DFT results

At the r2SCAN+rVV10 shifted to the HSE06 gap level, C6H7N2NaO6 (P-1) shows a threshold energy for direct absorption of 1 per micrometer of 4.35 eV, a calculated absorption onset relative to the band gap of 0.00 eV, a threshold energy for direct absorption of 10 per micrometer of 5.12 eV, a direct absorption coefficient at 589 nm of 0.00 per μm and a limiting efficiency of a 0.5-micrometre-thick solar cell based on the direct absorption spectrum of 0.0 %.
According to r2SCAN+rVV10 shifted to the HSE06 gap, trigonal ScPbCsI6 (P312, #149) has a threshold energy for direct absorption of 1 per micrometer of 3.47 eV, a calculated absorption onset relative to the band gap of 0.05 eV, a threshold energy for direct absorption of 10 per micrometer of 3.47 eV, a direct absorption coefficient at 589 nm of 0.00 per μm and a limiting efficiency of a 0.5-micrometre-thick solar cell based on the direct absorption spectrum of 1.4 %.
At the r2SCAN+rVV10 shifted to the HSE06 gap level, monoclinic C6H4N2S3 (Cc, #9) shows a threshold energy for direct absorption of 1 per micrometer of 3.96 eV, a calculated absorption onset relative to the band gap of 0.05 eV, a threshold energy for direct absorption of 10 per micrometer of 4.57 eV, a direct absorption coefficient at 589 nm of 0.00 per μm and a limiting efficiency of a 0.5-micrometre-thick solar cell based on the direct absorption spectrum of 0.0 %.
At the r2SCAN shifted to the HSE06 gap level, triclinic Ti3MgLa2Ca2O12 (P1, #1) shows a threshold energy for direct absorption of 1 per micrometer of 4.25 eV, a calculated absorption onset relative to the band gap of 0.44 eV, a threshold energy for direct absorption of 10 per micrometer of 4.61 eV, a direct absorption coefficient at 589 nm of 0.00 per μm and a limiting efficiency of a 0.5-micrometre-thick solar cell based on the direct absorption spectrum of 0.0 %.
At the r2SCAN+rVV10 shifted to the HSE06 gap level, RbLaSiSe4 (P21) shows a threshold energy for direct absorption of 1 per micrometer of 3.37 eV, a calculated absorption onset relative to the band gap of 0.32 eV, a threshold energy for direct absorption of 10 per micrometer of 3.62 eV, a direct absorption coefficient at 589 nm of 0.00 per μm and a limiting efficiency of a 0.5-micrometre-thick solar cell based on the direct absorption spectrum of 1.9 %.
According to r2SCAN shifted to the HSE06 gap, Li2Be2S3 (C2/c) has a threshold energy for direct absorption of 1 per micrometer of 5.35 eV, a calculated absorption onset relative to the band gap of 0.63 eV, a threshold energy for direct absorption of 10 per micrometer of 5.78 eV, a direct absorption coefficient at 589 nm of 0.00 per μm and a limiting efficiency of a 0.5-micrometre-thick solar cell based on the direct absorption spectrum of 0.0 %.
At the r2SCAN+rVV10 shifted to the HSE06 gap level, C4H20B20Te4 (P-1) shows a threshold energy for direct absorption of 1 per micrometer of 3.32 eV, a calculated absorption onset relative to the band gap of 0.20 eV, a threshold energy for direct absorption of 10 per micrometer of 4.10 eV, a direct absorption coefficient at 589 nm of 0.00 per μm and a limiting efficiency of a 0.5-micrometre-thick solar cell based on the direct absorption spectrum of 2.0 %.
According to r2SCAN+rVV10 shifted to the HSE06 gap, orthorhombic CdCs2I3Cl (Immm, #71) has a threshold energy for direct absorption of 1 per micrometer of 3.16 eV, a calculated absorption onset relative to the band gap of 0.33 eV, a threshold energy for direct absorption of 10 per micrometer of 4.02 eV, a direct absorption coefficient at 589 nm of 0.00 per μm and a limiting efficiency of a 0.5-micrometre-thick solar cell based on the direct absorption spectrum of 2.7 %.